{"compound": "dissociation of AsH⁺ in vacuum into a neutral arsenic atom and a singly charged hydrogen cation", "method": "ωB97M-V//ωB97X-D3(BJ)", "remark": "not checked against measurements", "dissociation energy (T = 0 K) [eV]": 6.80}
{"compound": "dissociation of gaseous GeHBr⁺ into GeH and Br⁺", "method": "ωB97M-V//ωB97X-D3(BJ)", "remark": "not checked against measurements", "dissociation energy (T = 0 K) [eV]": 5.89}
{"compound": "the gas-phase dissociation ZrCl2(NMe2)2⁺ → ZrCl(NMe2)2 + Cl⁺", "method": "ωB97M-V//ωB97X-D3(BJ)", "remark": "not checked against measurements", "dissociation energy (T = 0 K) [eV]": 10.37}
{"compound": "gas-phase dissociation n-C4H10⁺ → CH3CHCH2CH3 + H⁺", "system": "parent molecule: butane", "method": "ωB97M-V//ωB97X-D3(BJ)", "remark": "not checked against measurements", "dissociation energy (T = 0 K) [eV]": 7.46}
{"compound": "the gas-phase dissociation MoEtCl⁺ → MoEt + Cl⁺", "method": "ωB97M-V//ωB97X-D3(BJ)", "remark": "not checked against measurements", "dissociation energy (T = 0 K) [eV]": 9.85}
{"compound": "the gas-phase dissociation HfCp2(OH)⁻ → HfCp(OH) + Cp⁻", "method": "ωB97M-V//ωB97X-D3(BJ)", "remark": "not checked against measurements; spin-contaminated; more diffuse functions might bind the anion more; the ion is at best metastable", "dissociation energy (T = 0 K) [eV]": 2.49}
{"compound": "dissociation of gaseous GeFBr3⁺ into GeFBr2 and Br⁺", "method": "ωB97M-V//ωB97X-D3(BJ)", "remark": "not checked against measurements", "dissociation energy (T = 0 K) [eV]": 4.13}
{"compound": "gas-phase dissociation AlMe2(iBu)⁺ → AlMe(iBu) + CH3⁺", "method": "ωB97M-V//ωB97X-D3(BJ)", "remark": "not checked against measurements", "dissociation energy (T = 0 K) [eV]": 5.17}
{"compound": "the gas-phase dissociation TiCpBr3⁺ → TiCpBr2 + Br⁺", "method": "ωB97M-V//ωB97X-D3(BJ)", "remark": "not checked against measurements; far from the other functionals", "dissociation energy (T = 0 K) [eV]": 5.11}
{"compound": "the gas-phase dissociation VO2F⁺ → VOF⁺ + O", "method": "ωB97M-V//ωB97X-D3(BJ)", "remark": "not checked against measurements; unsure, as CCSD(T) disagrees; the double hybrid and the other functionals disagree", "dissociation energy (T = 0 K) [eV]": 2.57}
{"compound": "the gas-phase dissociation Hf(MeCp)Me⁺ → Hf(MeCp)⁺ + CH3", "method": "ωB97M-V//ωB97X-D3(BJ)", "remark": "not checked against measurements; a ground state's spin is unsure; spin-contaminated", "dissociation energy (T = 0 K) [eV]": 3.04}
{"compound": "gas-phase dissociation OEt⁺ (rearranged) → C2H5⁺ + O", "system": "parent molecule: ethoxyl radical", "method": "ωB97M-V//ωB97X-D3(BJ)", "remark": "not checked against measurements", "dissociation energy (T = 0 K) [eV]": 5.74}